Within r2SCAN+U, Sr<sub>2</sub>MnTcO<sub>6</sub> (strontium manganese technetium oxide) in I4/mmm is found to have an enthalpy of formation of -2.51 eV atom⁻¹.
Y<sub>3</sub>UN<sub>4</sub> (yttrium uranium nitride) in I4/mmm was studied in DFT-r2SCAN, where its enthalpy of formation equals -1.85 eV atom⁻¹.
HfTa<sub>2</sub>B<sub>6</sub> (hafnium tantalum boride) in P6/mmm was studied in DFT-r2SCAN, where its enthalpy of formation equals -0.82 eV atom⁻¹.
Within r2SCAN+U, CaFeO<sub>2</sub>Cl in P2<sub>1</sub>/m is found to have an enthalpy of formation of -2.32 eV atom⁻¹.
Na<sub>2</sub>HgPb intermetallic in Cmcm was studied in DFT-r2SCAN, where its enthalpy of formation equals -0.24 eV atom⁻¹.
Within DFT-r2SCAN, ScNiPdSi<sub>3</sub> (scandium nickel palladium silicide) in I4/mmm is found to have an enthalpy of formation of -0.70 eV atom⁻¹.
NpNi4Hg in F-43m was studied in DFT-r2SCAN, where its enthalpy of formation equals -0.21 eV atom⁻¹.
MnRhO<sub>3</sub> (manganese rhodium oxide) in C2 was studied in r2SCAN+U, where its enthalpy of formation equals -1.47 eV atom⁻¹.
Within DFT-r2SCAN, Cu<sub>2</sub>IrO<sub>3</sub> (copper iridium oxide) in C2/m is found to have an enthalpy of formation of -0.64 eV atom⁻¹.
Within DFT-HSE06, CsAg<sub>2</sub>NbO<sub>4</sub> (cesium silver niobium oxide) in I-42m is found to have an enthalpy of formation of -1.56 eV atom⁻¹.
thallous selenite in Cmc2<sub>1</sub> was studied in DFT-r2SCAN, where its enthalpy of formation equals -0.88 eV atom⁻¹.
Within DFT-HSE06, Li5GaSe4 in I-42m is found to have an enthalpy of formation of -1.17 eV atom⁻¹.